ScMo2O6 (P21) by r²SCAN+U shifted to the HSE06 gap => principal refractive index at 589 nm (8° from a) 2.56, refractive index at 589 nm nearly normal to the ab plane 2.68, index of refraction for b-polarized light (589 nm) 3.01
LiNiF$_4$ (P2$_1$/c, monoclinic) by r²SCAN+U shifted to the HSE06 gap => n(589 nm) at 33° from c 1.75, index of refraction for b-polarized light (589 nm) 1.80, principal refractive index at 589 nm (10° from a) 1.85
PtTiO$_4$ (I4$_1$md, tetragonal) by r²SCAN shifted to the HSE06 gap => ordinary refractive index at 589 nm 2.75, index of refraction for c-polarized light (589 nm) 2.96
Sr$_2$YAsO$_6$ (R$\bar{3}$, rhombohedral) by r²SCAN shifted to the HSE06 gap => ordinary refractive index at 589 nm 1.92, index of refraction for c-polarized light (589 nm) 1.90
C$_{13}$H$_{11}$ClO$_4$ (P$\bar{1}$, triclinic) by r²SCAN+rVV10 shifted to the HSE06 gap => principal refractive index at 589 nm (29° from a) 1.61, 589 nm refractive index along an indicatrix axis inclined at 38° to b 1.85, n(589 nm) at 46° from c 2.13
CsUNbO$_6$ (P2$_1$/c, monoclinic) by r²SCAN shifted to the HSE06 gap + SOC => index of refraction for b-polarized light (589 nm) 1.84, refractive index at 589 nm nearly normal to the ab plane 1.86, principal refractive index at 589 nm (4° from a) 1.91
C22H27CoO6Ti (P1) by r²SCAN+rVV10 shifted to the HSE06 gap => n(589 nm) at 28° from c 1.78, principal refractive index at 589 nm (37° from a) 1.82, 589 nm refractive index along an indicatrix axis inclined at 53° to b 1.85
SrPt(PO4)2 (C2/c) by r²SCAN shifted to the HSE06 gap => n(589 nm) at 24° from c 1.85, index of refraction for b-polarized light (589 nm) 1.92, principal refractive index at 589 nm (49° from a) 1.94
Li3V2(PO4)3 (P21/c) by r²SCAN+U shifted to the HSE06 gap => principal refractive index at 589 nm (54° from a) 1.70, index of refraction for b-polarized light (589 nm) 1.71, n(589 nm) at 19° from c 1.74
Ca$_3$UN$_4$ (P2/c, monoclinic) by r²SCAN shifted to the HSE06 gap => principal refractive index at 589 nm (5° from a) 2.50, index of refraction for b-polarized light (589 nm) 2.62, refractive index at 589 nm nearly normal to the ab plane 2.66
Ba$_2$PH (P2$_1$/c, monoclinic) by r²SCAN+rVV10 shifted to the HSE06 gap => principal refractive index at 589 nm (30° from a) 3.00, index of refraction for b-polarized light (589 nm) 3.22, n(589 nm) at 44° from c 3.27
TaHTe$_2$ (R3m, rhombohedral) by r²SCAN shifted to the HSE06 gap + SOC => ordinary refractive index at 589 nm 4.51, index of refraction for c-polarized light (589 nm) 3.80
C$_{15}$H$_{14}$BrNO$_3$ (P$\bar{1}$, triclinic) by r²SCAN+rVV10 shifted to the HSE06 gap => principal refractive index at 589 nm (31° from a) 1.57, 589 nm refractive index along an indicatrix axis inclined at 33° to b 1.97, n(589 nm) at 28° from c 2.13
Ca$_5$V$_3$O$_{13}$ (P6$_3$/m, hexagonal) by r²SCAN shifted to the HSE06 gap => ordinary refractive index at 589 nm 1.92, index of refraction for c-polarized light (589 nm) 1.90
LuIn(BO$_3$)$_2$ (R$\bar{3}$, rhombohedral) by r²SCAN shifted to the HSE06 gap => ordinary refractive index at 589 nm 1.83, index of refraction for c-polarized light (589 nm) 1.76
calcium monoselenide (P6$_3$/mmc, hexagonal) by r²SCAN+rVV10 shifted to the HSE06 gap => ordinary refractive index at 589 nm 2.32, index of refraction for c-polarized light (589 nm) 2.35; vs lab value: CaSe (B1, Fm-3m): refractive index = 2.274 (at 589 nm); CaSe (Fm-3m): refractive index = 2.245 (at 656 nm)